Relaxed structures from a DFT study of Si on Sb's site at the Ga core of the 90° Shockley partial in GaSb (F-43m)

They can include metastable forms and reference structures, such as a clean host or a free molecule. Learned potentials proposed many of the starting structures, and made any amorphous part.

The defect in the dipole's cell (Ga288Sb287Si, net moment 1 μB), relaxed in r2SCAN:
576
Lattice="21.2393 -21.3152 0.0118 23.7565 21.3152 -0.032 0 0 17.3492" pbc="T T T"
Sb 22.124 -18.209 0.026
Ga 24.597 -17.308 0.028
Sb 24.485 -14.653 0.016
Sb 16.97 -14.646 0.018
Ga 19.478 -13.756 0.02
Ga 26.948 -13.718 0.01
Sb 11.878 -11.11 0.026
Sb 19.441 -11.093 0.012
Sb 26.915 -11.079 0.001
Ga 21.949 -10.211 0.008
Sb 21.981 -7.551 0.003
Ga 16.98 -6.663 -0.001
Ga 24.488 -6.657 -0.001
Ga 31.908 -6.716 0.009
Ga 9.318 -6.619 0.023
Sb 31.94 -4.076 -0.001
Sb 24.604 -3.998 -0.003
Sb 9.239 -3.945 0.031
Ga 4.154 -3.106 0.029
Ga 27.112 -3.095 -0.01
Ga 15.586 0.938 0.015
Sb 38.345 3.048 0.008
Sb 8.265 3.12 0.002
Sb 22.843 3.104 -0.012
Ga 25.373 4.009 -0.009
Ga 40.837 4.007 0
Sb 18.033 6.632 -0.012
Sb 33.091 6.589 0.018
Sb 25.496 6.666 -0.006
Ga 20.517 7.537 -0.013
Ga 28.021 7.546 0.001
Ga 35.623 7.506 -0.002
Sb 20.559 10.19 -0.006
Sb 28.064 10.212 -0.002
Ga 15.611 11.051 0.014
Ga 23.048 11.095 -0.011
Ga 30.584 11.097 0.013
Sb 23.02 13.754 -0.012
Sb 30.566 13.772 0.001
Ga 18.05 14.586 -0.017
Ga 25.513 14.65 -0.01
Sb 25.415 17.309 -0.013
Ga 20.399 18.182 -0.013
Ga 34.43 -3.272 0.145
Sb 3.798 -0.449 0.126
Ga 1.248 0.449 0.05
Ga 8.729 0.465 0.124
Ga 33.062 3.891 0.055
Sb 15.583 13.684 0.053
Sb 34.893 -0.697 0.58
Ga 11.969 0.742 1.852
Sb 13.213 -3.896 2.034
Sb 37.546 -0.611 1.982
Ga 14.392 4.042 1.989
Sb 30.625 -11.084 2.143
Ga 13.164 -6.587 2.111
Ga 15.82 -3.078 2.114
Sb 31.064 -0.496 2.112
Ga 26.246 0.461 2.108
Sb 19.084 3.113 2.117
Sb 11.838 3.331 2.082
Ga 21.602 3.995 2.143
Ga 7.029 4.066 2.147
Sb 14.339 6.683 2.143
Ga 16.824 7.54 2.149
Ga 9.409 7.608 2.1
Sb 21.657 17.282 2.149
Sb 18.387 -18.2 2.188
Ga 20.874 -17.298 2.193
Sb 20.75 -14.645 2.184
Sb 28.188 -14.614 2.163
Ga 15.651 -13.808 2.187
Ga 23.241 -13.757 2.182
Sb 15.648 -11.117 2.177
Sb 23.199 -11.102 2.173
Ga 33.13 -10.282 2.154
Ga 10.617 -10.182 2.198
Ga 18.171 -10.218 2.184
Ga 25.687 -10.203 2.173
Sb 33.116 -7.66 2.157
Sb 25.712 -7.552 2.166
Sb 10.626 -7.483 2.19
Sb 18.21 -7.544 2.185
Ga 20.738 -6.665 2.174
Ga 28.205 -6.669 2.157
Sb 5.465 -3.967 2.205
Sb 20.861 -4.002 2.177
Sb 28.297 -4.016 2.157
Ga 30.794 -3.155 2.173
Ga 38.003 -3.21 2.16
Ga 23.388 -3.097 2.164
Ga 7.973 -3.018 2.237
Sb 16.257 -0.425 2.163
Sb 23.702 -0.447 2.157
Ga 18.816 0.466 2.152
Ga 42.529 0.464 2.152
Sb 4.6 3.102 2.186
Sb 26.623 3.105 2.151
Ga 36.938 3.84 2.172
Ga 29.198 3.967 2.16
Sb 29.287 6.641 2.164
Sb 36.881 6.553 2.161
Sb 21.746 6.65 2.155
Ga 31.836 7.492 2.2
Ga 24.249 7.556 2.159
Sb 16.845 10.175 2.175
Sb 24.298 10.216 2.16
Sb 31.863 10.189 2.179
Ga 19.321 11.078 2.161
Ga 26.805 11.112 2.163
Sb 19.287 13.727 2.16
Sb 26.789 13.777 2.162
Ga 21.762 14.63 2.157
Ga 29.298 14.681 2.171
Ga 24.124 18.189 2.152
Sb 23.793 20.849 2.169
Ga 35.588 -6.799 2.256
Sb 35.568 -4.172 2.329
Ga 5.118 0.464 2.268
Sb 34.285 2.991 2.27
Sb 7.73 -0.347 2.439
Ga 33.524 0.423 2.535
Sb 12.649 -0.448 4.104
Ga 29.87 0.439 4.25
Ga 38.73 0.441 4.186
Sb 16.972 -14.657 4.35
Ga 26.955 -13.761 4.347
Sb 19.447 -11.104 4.345
Sb 26.906 -11.117 4.338
Ga 14.39 -10.176 4.338
Ga 21.954 -10.218 4.342
Ga 29.385 -10.243 4.32
Sb 21.988 -7.559 4.335
Sb 29.381 -7.613 4.325
Sb 14.407 -7.481 4.317
Ga 31.883 -6.844 4.323
Ga 24.49 -6.658 4.333
Ga 16.948 -6.609 4.342
Sb 31.884 -4.229 4.316
Sb 39.219 -4.062 4.341
Sb 24.607 -4.003 4.326
Sb 17.03 -3.928 4.344
Ga 12.031 -3.065 4.261
Ga 19.607 -3.087 4.332
Ga 27.112 -3.106 4.322
Sb 27.377 -0.453 4.304
Sb 41.292 -0.467 4.281
Ga 1.265 0.456 4.339
Ga 22.482 0.458 4.334
Sb 15.417 3.144 4.262
Sb 22.833 3.105 4.311
Sb 38.328 3.082 4.328
Ga 17.926 3.982 4.317
Ga 25.371 4.004 4.312
Ga 40.842 3.999 4.317
Ga 10.633 4.189 4.309
Sb 18.024 6.636 4.323
Sb 25.501 6.667 4.322
Sb 10.639 6.797 4.277
Ga 20.514 7.531 4.323
Ga 35.626 7.493 4.338
Ga 13.139 7.583 4.311
Ga 28.028 7.557 4.325
Sb 13.127 10.209 4.324
Sb 20.556 10.183 4.325
Sb 28.079 10.229 4.328
Ga 15.622 11.037 4.35
Ga 23.043 11.09 4.33
Ga 30.603 11.13 4.337
Sb 23.012 13.746 4.327
Sb 30.61 13.819 4.334
Ga 18.055 14.607 4.335
Ga 25.502 14.639 4.328
Sb 25.392 17.295 4.323
Ga 20.421 18.195 4.316
Sb 22.129 -18.207 4.36
Ga 24.601 -17.305 4.366
Sb 24.48 -14.656 4.351
Ga 19.48 -13.765 4.351
Sb 11.878 -11.119 4.36
Ga 9.376 -6.529 4.37
Sb 9.38 -3.818 4.38
Ga 4.12 -3.117 4.36
Sb 3.78 -0.456 4.365
Sb 19.918 -0.437 4.376
Ga 15.146 0.506 4.375
Sb 30.429 3.057 4.352
Sb 8.198 3.237 4.354
Ga 33.059 3.88 4.448
Sb 33.088 6.58 4.398
Sb 15.606 13.663 4.384
Ga 34.301 -3.294 4.497
Ga 8.794 0.676 4.744
Sb 33.827 -0.699 4.993
Ga 11.034 0.677 5.836
Sb 31.185 -0.661 6.256
Sb 37.711 -0.493 6.416
Ga 42.537 0.455 6.446
Sb 11.813 3.168 6.407
Sb 18.366 -18.209 6.525
Ga 20.86 -17.311 6.53
Sb 20.741 -14.654 6.524
Sb 28.182 -14.606 6.534
Ga 15.702 -13.753 6.517
Ga 23.235 -13.768 6.523
Sb 15.673 -11.081 6.502
Sb 23.191 -11.112 6.514
Sb 30.627 -11.077 6.494
Ga 33.125 -10.254 6.507
Ga 10.617 -10.185 6.528
Ga 18.191 -10.198 6.507
Ga 25.68 -10.216 6.505
Sb 25.701 -7.568 6.502
Sb 33.116 -7.627 6.516
Sb 10.627 -7.488 6.534
Sb 18.225 -7.532 6.494
Ga 20.75 -6.658 6.498
Ga 28.194 -6.7 6.496
Ga 13.162 -6.579 6.509
Sb 28.262 -4.058 6.495
Sb 5.423 -4.011 6.523
Sb 20.871 -3.999 6.485
Sb 13.21 -3.886 6.511
Ga 30.756 -3.259 6.467
Ga 37.973 -3.159 6.494
Ga 7.911 -3.055 6.534
Ga 23.399 -3.097 6.49
Ga 15.799 -3.011 6.543
Sb 23.722 -0.448 6.485
Ga 26.238 0.477 6.482
Sb 4.588 3.114 6.53
Sb 19.115 3.092 6.495
Sb 26.602 3.119 6.491
Ga 14.296 4.034 6.469
Ga 21.628 3.989 6.488
Ga 29.161 3.997 6.489
Ga 37.042 3.979 6.524
Ga 7.028 4.075 6.548
Sb 21.747 6.649 6.493
Sb 36.949 6.649 6.506
Sb 14.327 6.673 6.481
Sb 29.272 6.662 6.502
Ga 16.82 7.529 6.497
Ga 24.253 7.545 6.493
Ga 31.813 7.533 6.533
Ga 9.411 7.61 6.468
Sb 16.844 10.168 6.516
Sb 24.295 10.204 6.496
Sb 31.853 10.215 6.514
Ga 19.326 11.064 6.494
Ga 26.801 11.092 6.499
Sb 19.3 13.709 6.489
Sb 26.772 13.753 6.497
Ga 21.767 14.641 6.496
Ga 29.276 14.644 6.499
Sb 21.666 17.297 6.49
Ga 24.137 18.203 6.496
Sb 23.84 20.867 6.491
Ga 35.604 -6.798 6.559
Sb 35.577 -4.17 6.611
Sb 7.33 -0.437 6.646
Ga 4.852 0.453 6.585
Ga 18.661 0.455 6.561
Sb 34.521 3.048 6.614
Sb 16.055 -0.348 6.707
Ga 35.265 0.472 6.873
Sb 11.04 -0.42 8.292
Ga 30.138 0.441 8.541
Sb 39.215 -4.096 8.642
Ga 11.702 -3.018 8.576
Sb 20.012 -0.463 8.643
Sb 27.545 -0.453 8.58
Sb 41.405 -0.466 8.642
Ga 38.91 0.421 8.567
Ga 22.527 0.459 8.644
Sb 30.467 3.086 8.63
Ga 10.676 4.107 8.591
Sb 10.642 6.731 8.62
Ga 13.128 7.57 8.649
Sb 22.121 -18.209 8.704
Ga 24.592 -17.306 8.706
Sb 16.973 -14.645 8.692
Sb 24.485 -14.65 8.694
Ga 19.481 -13.754 8.692
Ga 26.949 -13.713 8.69
Sb 11.878 -11.105 8.701
Sb 19.443 -11.09 8.682
Sb 26.92 -11.072 8.679
Ga 14.402 -10.205 8.676
Ga 21.952 -10.208 8.68
Ga 29.407 -10.187 8.661
Sb 14.444 -7.526 8.652
Sb 21.985 -7.548 8.672
Sb 29.427 -7.548 8.668
Ga 24.492 -6.653 8.67
Ga 31.926 -6.701 8.681
Ga 9.297 -6.633 8.702
Ga 16.98 -6.65 8.668
Sb 31.972 -4.051 8.678
Sb 9.207 -3.967 8.71
Sb 17.102 -3.987 8.655
Sb 24.612 -3.993 8.662
Ga 4.147 -3.108 8.709
Ga 19.655 -3.109 8.662
Ga 27.124 -3.093 8.66
Ga 1.249 0.45 8.738
Sb 8.265 3.112 8.681
Sb 22.849 3.105 8.661
Sb 38.351 3.053 8.681
Sb 15.514 3.245 8.672
Ga 33.074 3.902 8.724
Ga 25.377 4.008 8.665
Ga 40.845 4.009 8.673
Ga 17.994 4.063 8.664
Sb 33.093 6.597 8.688
Sb 18.063 6.693 8.67
Sb 25.494 6.665 8.668
Ga 28.019 7.54 8.676
Ga 35.625 7.514 8.67
Ga 20.548 7.569 8.664
Sb 13.125 10.193 8.653
Sb 20.572 10.214 8.669
Sb 28.059 10.205 8.674
Ga 15.614 11.045 8.685
Ga 23.059 11.108 8.666
Ga 30.576 11.088 8.688
Sb 15.59 13.677 8.719
Sb 23.024 13.762 8.666
Sb 30.551 13.758 8.677
Ga 18.058 14.58 8.651
Ga 25.515 14.653 8.668
Sb 25.411 17.309 8.667
Ga 20.412 18.183 8.659
Ga 34.477 -3.264 8.825
Sb 3.786 -0.451 8.808
Ga 8.572 0.434 8.798
Ga 14.93 0.689 8.983
Sb 35.004 -0.683 9.293
Ga 12.663 0.68 10.041
Sb 37.614 -0.658 10.603
Sb 13.229 -3.861 10.692
Sb 11.88 3.169 10.718
Sb 28.188 -14.618 10.84
Sb 23.2 -11.098 10.848
Sb 30.624 -11.083 10.821
Ga 33.127 -10.281 10.835
Ga 25.688 -10.196 10.848
Sb 33.115 -7.657 10.836
Sb 18.215 -7.543 10.85
Sb 25.716 -7.545 10.84
Ga 20.744 -6.665 10.843
Ga 28.209 -6.656 10.834
Ga 13.171 -6.554 10.779
Sb 20.872 -4.002 10.839
Sb 28.309 -4.003 10.832
Ga 38.012 -3.269 10.832
Ga 23.4 -3.094 10.831
Ga 15.856 -3.044 10.801
Sb 31.111 -0.488 10.8
Sb 16.424 -0.43 10.85
Sb 23.755 -0.447 10.8
Ga 18.913 0.455 10.838
Ga 26.306 0.458 10.766
Ga 42.526 0.465 10.838
Sb 19.148 3.107 10.831
Sb 26.632 3.107 10.824
Ga 36.931 3.851 10.839
Ga 21.645 4.005 10.834
Ga 29.209 3.957 10.837
Ga 7.03 4.058 10.818
Ga 14.29 4.161 10.817
Sb 29.293 6.634 10.835
Sb 36.883 6.562 10.833
Sb 21.759 6.66 10.834
Sb 14.354 6.767 10.839
Ga 9.408 7.608 10.778
Ga 16.851 7.567 10.844
Ga 24.259 7.561 10.838
Sb 24.302 10.22 10.838
Ga 19.331 11.093 10.839
Ga 26.807 11.112 10.841
Sb 19.291 13.738 10.839
Sb 26.787 13.775 10.84
Ga 21.766 14.638 10.836
Ga 29.294 14.675 10.849
Sb 21.657 17.29 10.83
Ga 24.125 18.194 10.834
Sb 18.388 -18.199 10.866
Ga 20.875 -17.296 10.871
Sb 20.75 -14.643 10.86
Ga 15.654 -13.803 10.861
Ga 23.241 -13.754 10.858
Sb 15.65 -11.114 10.852
Ga 10.62 -10.172 10.873
Ga 18.174 -10.217 10.853
Sb 10.634 -7.473 10.862
Ga 35.596 -6.824 10.926
Sb 5.457 -3.975 10.884
Ga 30.81 -3.144 10.852
Ga 7.961 -3.029 10.924
Sb 34.287 3.007 10.942
Sb 4.597 3.101 10.864
Ga 31.839 7.496 10.874
Sb 16.856 10.196 10.854
Sb 31.866 10.193 10.853
Sb 23.796 20.854 10.863
Sb 35.575 -4.202 11.006
Ga 5.084 0.46 10.962
Sb 7.669 -0.366 11.134
Ga 33.591 0.426 11.214
Sb 12.702 -0.369 12.568
Ga 12.081 -2.966 12.913
Sb 41.233 -0.467 12.939
Ga 38.653 0.441 12.897
Ga 10.68 4.137 12.911
Sb 10.653 6.759 12.927
Sb 22.13 -18.207 13.04
Ga 24.602 -17.304 13.041
Sb 16.967 -14.658 13.025
Sb 24.48 -14.655 13.028
Ga 19.477 -13.766 13.025
Ga 26.955 -13.76 13.02
Sb 11.88 -11.115 13.033
Sb 19.445 -11.104 13.018
Sb 26.906 -11.115 13.012
Ga 14.39 -10.168 13.01
Ga 21.953 -10.217 13.016
Ga 29.385 -10.236 12.994
Sb 21.989 -7.557 13.009
Sb 29.382 -7.605 13.001
Sb 14.412 -7.471 12.983
Ga 31.883 -6.827 13.002
Ga 24.491 -6.654 13.007
Ga 16.961 -6.625 13.014
Ga 9.39 -6.509 13.039
Sb 31.892 -4.212 13.002
Sb 39.213 -4.069 13.035
Sb 17.059 -3.953 13.008
Sb 24.612 -3.998 12.999
Sb 9.422 -3.795 13.043
Ga 4.123 -3.117 13.042
Ga 19.635 -3.098 13.005
Ga 27.117 -3.099 12.999
Sb 20.052 -0.457 13.022
Sb 27.405 -0.449 12.984
Ga 29.916 0.415 12.972
Ga 1.268 0.457 13.041
Ga 15.192 0.476 12.979
Ga 22.579 0.458 12.999
Sb 30.433 3.049 13.033
Sb 15.432 3.133 12.978
Sb 22.856 3.11 13.005
Sb 38.314 3.089 12.997
Sb 8.22 3.231 13.02
Ga 17.928 3.985 12.995
Ga 25.388 4.006 12.997
Ga 40.837 3.995 12.992
Sb 18.033 6.64 13.011
Sb 25.512 6.669 12.999
Ga 20.52 7.536 13.002
Ga 35.625 7.497 13.012
Ga 13.135 7.596 13.015
Ga 28.038 7.557 12.999
Sb 13.122 10.218 13.013
Sb 20.559 10.188 13.003
Sb 28.086 10.231 13.002
Ga 15.621 11.036 13.032
Ga 23.045 11.094 13.006
Ga 30.611 11.137 13.013
Sb 23.013 13.75 13.006
Sb 30.623 13.827 13.008
Ga 18.052 14.6 13.017
Ga 25.503 14.642 13.006
Sb 25.393 17.298 13.004
Ga 20.409 18.197 12.994
Sb 3.79 -0.455 13.078
Ga 33.053 3.886 13.123
Sb 33.088 6.584 13.072
Sb 15.602 13.659 13.067
Ga 34.321 -3.288 13.161
Ga 8.791 0.664 13.397
Sb 33.847 -0.704 13.623
Ga 11.106 0.762 14.334
Sb 31.218 -0.641 15.01
Ga 30.747 -3.229 15.146
Sb 37.665 -0.499 15.134
Ga 42.484 0.449 15.124
Sb 11.861 3.209 15.059
Ga 9.422 7.594 15.115
Sb 18.359 -18.209 15.2
Ga 20.856 -17.312 15.205
Sb 20.737 -14.655 15.2
Sb 28.189 -14.606 15.204
Ga 15.699 -13.753 15.192
Ga 23.231 -13.768 15.197
Sb 15.671 -11.08 15.174
Sb 23.188 -11.111 15.189
Sb 30.628 -11.09 15.158
Ga 10.623 -10.179 15.203
Ga 18.192 -10.204 15.184
Ga 25.677 -10.215 15.178
Ga 33.12 -10.248 15.19
Sb 25.698 -7.566 15.178
Sb 33.108 -7.625 15.195
Sb 10.638 -7.478 15.202
Sb 18.228 -7.54 15.172
Ga 35.596 -6.798 15.24
Ga 20.752 -6.663 15.176
Ga 28.19 -6.695 15.172
Ga 13.171 -6.56 15.173
Sb 28.26 -4.052 15.174
Sb 5.442 -4.003 15.197
Sb 20.88 -4.004 15.167
Sb 13.221 -3.862 15.168
Ga 37.955 -3.161 15.184
Ga 7.942 -3.062 15.195
Ga 15.829 -3.068 15.213
Ga 23.407 -3.098 15.169
Sb 23.741 -0.451 15.18
Sb 16.248 -0.414 15.216
Ga 18.816 0.467 15.172
Ga 26.252 0.473 15.167
Sb 4.601 3.116 15.202
Sb 19.093 3.113 15.192
Sb 26.612 3.117 15.174
Ga 21.614 3.993 15.173
Ga 29.169 4 15.17
Ga 37.031 3.975 15.204
Ga 7.04 4.075 15.203
Sb 14.334 6.632 15.156
Sb 36.947 6.645 15.179
Sb 21.752 6.65 15.169
Sb 29.277 6.665 15.178
Ga 16.809 7.528 15.181
Ga 24.257 7.546 15.168
Ga 31.817 7.534 15.211
Sb 16.843 10.167 15.197
Sb 24.299 10.206 15.171
Sb 31.859 10.219 15.19
Ga 19.322 11.063 15.172
Ga 26.806 11.095 15.172
Sb 19.296 13.709 15.173
Sb 26.78 13.758 15.17
Ga 21.761 14.643 15.171
Ga 29.287 14.651 15.172
Sb 21.658 17.3 15.168
Ga 24.129 18.205 15.171
Sb 23.803 20.866 15.165
Sb 35.561 -4.173 15.292
Ga 4.914 0.461 15.282
Sb 34.509 3.052 15.289
Ga 14.388 3.97 15.255
Sb 7.418 -0.437 15.358
Ga 35.203 0.469 15.548
Sb 11.323 -0.357 16.919
Ga 30.07 0.442 17.216
Ga 10.657 4.13 17.216
Ga 14.401 -10.206 17.349
Ga 29.403 -10.206 17.327
Sb 29.416 -7.567 17.339
Sb 14.44 -7.525 17.321
Sb 39.2 -4.089 17.332
Sb 17.113 -3.999 17.34
Ga 19.664 -3.109 17.341
Ga 11.749 -3.005 17.27
Sb 20.003 -0.462 17.339
Sb 27.498 -0.455 17.293
Sb 41.369 -0.471 17.328
Ga 38.871 0.409 17.29
Ga 22.52 0.458 17.333
Sb 30.454 3.083 17.317
Si 15.453 3.302 17.312
Ga 17.776 3.982 17.325
Sb 10.65 6.75 17.284
Ga 13.148 7.561 17.312
Sb 13.128 10.185 17.327
